{"compound": "WVTi₃", "space_group": "P1̄", "method": "r2SCAN", "⟨V_Bader⟩(Ti) [Å³]": 13.2, "⟨V_Bader⟩(V) [Å³]": 16.7, "⟨V_Bader⟩(W) [Å³]": 24.7}
{"compound": "Co(N2H5)2(SO4)2", "space_group": "P-1", "method": "r²SCAN+U+rVV10", "maximum spin moment within an atomic sphere [Bohr magnetons]": 2.64}
{"compound": "Ag₂CaSb₂", "space_group": "Cmcm", "method": "r2SCAN", "⟨V_Bader⟩(Ca) [Å³]": 14.8, "⟨V_Bader⟩(Ag) [Å³]": 19.6, "⟨V_Bader⟩(Sb) [Å³]": 33.9}
{"compound": "C16H24Cl4N2Pd", "space_group": "C2", "method": "r²SCAN+rVV10 shifted to the HSE06 gap", "n(589 nm) at 28° from c": 1.67, "refractive index along the b axis at 589 nm": 1.76, "principal refractive index at 589 nm (22° from a)": 1.79}
{"compound": "CaRa₄S₅", "space_group": "R3̄m", "method": "r²SCAN+rVV10", "mn* parallel to the (001) plane [m_e]": 0.45, "effective electron mass in the c direction [m_e]": 0.49}
{"compound": "IrRh₄Fe₃", "space_group": "Pmma", "method": "r2SCAN", "density of states at the Fermi level with spin-orbit coupling [per eV per atom]": 0.75, "atomisation energy per atom including spin-orbit effects [eV/atom]": 5.26}
{"compound": "Mn₂Sr₂O₅", "space_group": "Cmmm", "method": "r²SCAN+U shifted to the HSE06 gap", "long-wavelength limit of the optical refractive index n∞": 2.19, "electronic part of the relative permittivity (εel)": 4.82, "refractive index at 589 nm": 2.35, "zero-frequency electronic birefringence Δn(0)": 0.130, "Δn(589 nm)": 0.242, "direct absorption onset at α = 1 μm⁻¹ [eV]": 2.51}
{"compound": "GaAu₁₄Mg", "space_group": "P4/mmm", "method": "r2SCAN", "formation energy from the elements [eV/atom]": -0.11}
{"compound": "CrP₂O₇", "space_group": "C2", "method": "r²SCAN+U", "electric field gradient Vzz at Cr [×10²¹ V/m²]": -7.29, "(Vxx − Vyy)/Vzz at the Cr site": 0.16, "magnitude of e²qQ/h at the Cr site [MHz]": 26.5, "highest-frequency Cr NQR line [MHz]": 13.3, "electric field gradient Vzz at P [×10²¹ V/m²]": 4.53, "(Vxx − Vyy)/Vzz at the P site": 0.41}
{"compound": "Ga₃NbTi₂", "space_group": "Cmmm", "method": "r2SCAN", "density of states at the Fermi energy [per eV per atom]": 0.50}
{"compound": "CoMn2Te4", "space_group": "C2/m", "method": "r2SCAN", "magnetisation μ0M [T]": 0.64, "Fermi-level spin polarization [%]": 79}
{"compound": "Ru₂MgSb", "space_group": "Fm3̄m", "method": "r2SCAN", "interband part of Im ε(ω) at a photon energy of 3 eV": 14, "interband part of Im ε(ω) at a photon energy of 5 eV": 6.5}
{"compound": "BaNpP₂O₈", "space_group": "C2/c", "method": "r²SCAN+U", "formation energy from the elements [eV/atom]": -3.15}
{"compound": "Ba8Sb4H2O", "space_group": "I4/mmm", "method": "r²SCAN+rVV10", "average net Bader charge per Ba atom [e]": 1.31, "average net Bader charge per Sb atom [e]": -1.88, "average net Bader charge per O atom [e]": -1.48, "average net Bader charge per H atom [e]": -0.73}
{"compound": "Zr2O3", "space_group": "Pnma", "method": "r2SCAN", "conduction-band density-of-states effective mass [m_e]": 1.1, "effective density of states for electrons at T = 300 K [cm^-3]": 3e+19, "spacing of the two lowest CBs [eV]": 0.42, "hole effective mass [m_e]": 1.1, "hole density-of-states effective mass [m_e]": 2.1, "valence band effective density of states Nv at 300 K [cm^-3]": 7.5e+19}
{"compound": "cubic perovskite SrCsF₃", "method": "r2SCAN", "effective mass of electrons [m_e]": 0.48}
{"compound": "ScMg3Ag2", "space_group": "P63/mmc", "method": "r2SCAN", "absorption cross section per unit volume of a small sphere in water from 400 to 700 nm [μm²/μm³]": 19, "absorption cross section per unit volume of a small sphere in water from 700 to 1350 nm [μm²/μm³]": 5.9}
{"compound": "MgRuCuZn", "space_group": "Pmmm", "method": "r2SCAN", "average net Bader charge per Mg atom [e]": 1.58, "average net Bader charge per Ru atom [e]": -1.06, "average net Bader charge per Cu atom [e]": -0.49, "average net Bader charge per Zn atom [e]": -0.03}
{"compound": "CaScNi2Ga", "space_group": "Imm2", "method": "r2SCAN", "absorption cross section per unit volume of a small sphere in water from 400 to 700 nm [μm²/μm³]": 19, "absorption cross section per unit volume of a small sphere in water from 700 to 1350 nm [μm²/μm³]": 6.1}
{"compound": "InRu₃Hf₂", "space_group": "P4/mmm", "method": "r2SCAN", "remark": "metallic, and in good metals electrons carry most of the heat", "B/G": 2.02, "vl [km s⁻¹]": 5.08, "shear sound velocity [km s⁻¹]": 2.77, "Debye sound velocity vD [km s⁻¹]": 3.09, "Debye temperature θD [K]": 360, "κL,min [W/(m K)]": 0.90}
{"compound": "Pt₆YCa₅", "space_group": "Cmmm", "method": "r2SCAN", "calculated band gap with SOC [eV]": 0.00}
{"compound": "InMgTm", "space_group": "P6̄2m", "method": "r2SCAN", "hyperbolic window width [eV]": 0.00, "mean imaginary dielectric constant ε₂ due to interband transitions at wavelengths of 800 to 2500 nm": 36}
{"compound": "CoRb₂Cl₅", "space_group": "P2/m", "method": "HSE06", "max abs(m) in Co atomic spheres [Bohr magnetons]": 2.06}
{"compound": "Ga₅Ti₂Zr", "space_group": "I4/mmm", "method": "r2SCAN", "⟨V_Bader⟩(Zr) [Å³]": 14.9, "⟨V_Bader⟩(Ti) [Å³]": 11.9, "⟨V_Bader⟩(Ga) [Å³]": 18.2}
{"compound": "PtMnTi₂", "space_group": "P4/mmm", "method": "r2SCAN", "density of states at the Fermi level with spin-orbit coupling [per eV per atom]": 0.88, "atomisation energy per atom including spin-orbit effects [eV/atom]": 4.98}
{"compound": "maxwellite (NaFeAsO₄F)", "method": "r²SCAN+U shifted to the HSE06 gap", "direct absorption onset at α = 1 μm⁻¹ [eV]": 3.99, "calculated optical absorption onset relative to Eg [eV]": 0.16, "direct absorption onset at α = 10 μm⁻¹ [eV]": 4.52, "absorption coefficient at 589 nm from direct transitions [per μm]": 0.00, "theoretical maximum power conversion efficiency of a 0.5 μm thick solar cell from direct absorption [%]": 0.0}
{"compound": "NiTl₃K₃F₈", "space_group": "R3̄m", "method": "r²SCAN+U", "effective mass of electrons [m_e]": 1.20}
{"compound": "GaZnAu₃Cu", "space_group": "P2₁/m", "method": "r2SCAN", "real part of the relative permittivity at 633 nm": -18, "dielectric loss factor ε″ at 633 nm wavelength": 17}
{"compound": "ZnAg₄", "space_group": "I4/mmm", "method": "r2SCAN", "⟨V_Bader⟩(Ag) [Å³]": 17.4, "⟨V_Bader⟩(Zn) [Å³]": 13.4}
{"compound": "SnPbMg₂Cs₄", "space_group": "Amm2", "method": "HSE06", "calculated Eg [eV]": 0.52}
{"compound": "UO2Cl", "space_group": "Cmcm", "method": "HSE06", "calculated Eg [eV]": 3.28}
{"compound": "NiCu₂Ba₂F₁₂", "space_group": "P1̄", "method": "r²SCAN+U shifted to the HSE06 gap", "calculated optical absorption onset relative to Eg [eV]": 0.10, "direct absorption onset at α = 10 μm⁻¹ [eV]": 1.62, "theoretical maximum power conversion efficiency of a 0.5 μm thick solar cell from direct absorption [%]": 28.5}